Simulation summary

## BaLa2ZnTeSe4 (I4/mcm)
HSE06 results
theoretical least direct gap: 1.24 eV

## magnesium rhenium nitride (MgRe2N4) (P63/mmc)
HSE06 results
theoretical least direct gap: 2.81 eV
theoretical band gap with spin-orbit coupling: 0.98 eV

## HfZr3O8 (I-42m)
HSE06 results
theoretical least direct gap: 5.88 eV

## SrMgB2O5 (P21)
HSE06 results
theoretical least direct gap: 6.86 eV

## Sb2SiO5 (P21)
HSEsol results
theoretical least direct gap: 4.69 eV
theoretical band gap with spin-orbit coupling: 4.37 eV
density: 4.44 g/cm³
energy above competing phases: 65 meV/atom

## RbHfON (R3m)
r2SCAN+rVV10 results
theoretical least direct gap: 3.40 eV

## lithium oxide (Li2O) (P-31m)
HSE06 results
theoretical least direct gap: 4.98 eV

## indium gallium sulfide (InGa5S6) (Cm)
HSE06 results
theoretical least direct gap: 2.58 eV
theoretical band gap with spin-orbit coupling: 2.58 eV

## barium zinc oxide (BaZn3O4) (P3121)
HSE06 results
theoretical least direct gap: 3.12 eV
theoretical band gap with spin-orbit coupling: 3.11 eV

## rubidium bismuth oxide (RbBiO3) (R-3)
HSE06 results
theoretical least direct gap: 2.82 eV
density: 6.21 g/cm³

## HfSn2O6 (P42/mnm)
HSE06 results
theoretical least direct gap: 4.15 eV
theoretical band gap with spin-orbit coupling: 4.16 eV

## cadmium hafnium oxide (CdHfO3) (R-3)
HSE06 results
theoretical least direct gap: 4.75 eV

## Cu2Ti3O8 (C2/m)
r2SCAN+U+rVV10 results
theoretical least direct gap: 2.18 eV

## SrPb2NdGaTi3O12 (P1)
HSE06 results
remark: 4f levels left out
theoretical least direct gap: 3.11 eV
theoretical band gap with spin-orbit coupling: 3.09 eV

## Pt3SbP5 (P3)
HSE06 results
theoretical least direct gap: 1.39 eV
theoretical band gap with spin-orbit coupling: 1.16 eV
density: 9.62 g/cm³
energy above competing phases: 84 meV/atom

## monoclinic Bi4Ti3O12
HSE06 results
theoretical least direct gap: 3.98 eV
theoretical band gap with spin-orbit coupling: 3.42 eV
experiment: Bi4Ti3O12 (phase not stated): band gap = 2.9 eV (photocatalyst sample)

## Ba3H2Si2O6 (P3)
HSE06 results
theoretical least direct gap: 5.21 eV

## Ge5As2Te8 (P-3m1)
HSE06 results
theoretical least direct gap: 0.36 eV

## MgTiTeO6 (P42nm)
PBE0 results
theoretical least direct gap: 4.47 eV
theoretical band gap with spin-orbit coupling: 4.47 eV
density: 5.10 g/cm³

## hafnium tungsten chloride (HfW3Cl10) (R-3)
HSE06 results
theoretical least direct gap: 4.24 eV

## yttrium zirconium oxide (Y3ZrO6) (R-3)
HSE06 results
theoretical least direct gap: 1.08 eV

## Ba3Si6O12N2 (P-3)
HSE06 results
theoretical least direct gap: 6.61 eV

## ruthenium zirconium germanide (Ru2ZrGe) (Fm-3m)
HSE06 results
theoretical least direct gap: 0.72 eV
theoretical band gap with spin-orbit coupling: 0.62 eV
density: 10.11 g/cm³
energy above competing phases: -147 meV/atom

## lutetium oxide (Lu16O23) (P1)
HSE06 results
theoretical least direct gap: 2.18 eV